Computed values

Task: estimate the DFT (PBE) result for Y3InGa3AlN8 in Pm (+1% uniaxial strain along [001]).
Answer: hole conductivity effective mass (directional harmonic mean) 2.297 m₀, E_strained − E_unstrained 0.534 meV atom⁻¹ and uniaxial stress σ (positive in tension) 1.242 GPa

Q: What does PBE+D3(BJ) give for LiInSe2 in P3m1 (remark: doubtful: the gap is so narrow that the bands may be inverted)?
A: The hole conductivity effective mass (directional harmonic mean) is 0.394 m₀.

Task: estimate the DFT (r2SCAN) result for monoclinic tantalum vanadium oxide Ta3VO10 in Pm (biaxial ε_∥ = +1.5%, (001) plane).
Answer: hole conductivity effective mass (directional harmonic mean) 2.731 m₀, E_strained − E_unstrained 4.676 meV atom⁻¹ and half-trace of the in-plane stress tensor (compression negative) 3.836 GPa

Q: What does DFT (PBE) give for trigonal Zn6S5Se in P3m1 (-3% biaxial strain parallel to (0001), zero out-of-plane strain)?
A: The hole conductivity effective mass (directional harmonic mean) is 0.417 m₀.

Q: What does DFT (PBEsol) give for trigonal indium gallium phosphide InGa2P3 in P3m1 (biaxial ε_∥ = +1.5%, (0001) plane)?
A: The hole conductivity effective mass (directional harmonic mean) is 0.179 m₀, the E_strained − E_unstrained is 4.743 meV atom⁻¹ and the half-trace of the in-plane stress tensor (compression negative) is 2.364 GPa.

Q: What does DFT-LDA give for monoclinic magnesium zinc oxide MgZn2O3 in Cm (biaxial ε_∥ = +3.6%, (100) plane)?
A: The hole conductivity effective mass (directional harmonic mean) is 0.651 m₀.

Task: estimate the DFT (PBEsol) result for ScSi2TaO8 in I-4m2.
Answer: hole conductivity effective mass (directional harmonic mean) 2.463 m₀

Task: estimate the DFT-LDA result for trigonal Ge2SbBiTe5 in P3m1.
Answer: hole conductivity effective mass (directional harmonic mean) 0.061 m₀

Task: estimate the DFT (PBEsol) result for monoclinic cadmium pyroarsenate in C2/m (in the unit cell of Mg2As2O7).
Answer: hole conductivity effective mass (directional harmonic mean) 1.501 m₀

Task: estimate the PBE+D3(BJ) result for monoclinic WMoSSe3 in Cm.
Answer: hole conductivity effective mass (directional harmonic mean) 0.861 m₀, Hill-averaged shear modulus G_H 42.94 GPa, E_Hill 103.4 GPa and ν_H 0.204

Q: What does DFT (r2SCAN) give for orthorhombic strontium zinc oxide in Pnma?
A: The hole conductivity effective mass (directional harmonic mean) is 1.664 m₀.

Task: estimate the DFT (PBE) result for CuAu-ordered AlInAs2 in P-4m2 (+0.8% uniaxial deformation along [110]).
Answer: hole conductivity effective mass (directional harmonic mean) 0.117 m₀, E_strained − E_unstrained 0.321 meV atom⁻¹ and uniaxial stress σ (positive in tension) 0.483 GPa

Q: What does DFT (PBE) give for trigonal beryllium cadmium oxide BeCd3O4 in P3m1 (remark: doubtful: the gap is so narrow that the bands may be inverted)?
A: The hole conductivity effective mass (directional harmonic mean) is 0.195 m₀.

Q: What does DFT (r2SCAN) give for tetragonal lanthanum scandium aluminum oxide La2ScAlO6 in P4/mmm?
A: The hole conductivity effective mass (directional harmonic mean) is 0.782 m₀.

Q: What does GLLB-SC give for rhombohedral bismuth aluminum oxide BiAlO3 in R3m (biaxial ε_∥ = -3%, (0001) plane)?
A: The hole conductivity effective mass (directional harmonic mean) is 1.158 m₀.

Task: estimate the DFT (PBEsol) result for cubic thallium tantalum selenide in I-43m (in the unit cell of Tl3VSe4).
Answer: hole conductivity effective mass (directional harmonic mean) 0.654 m₀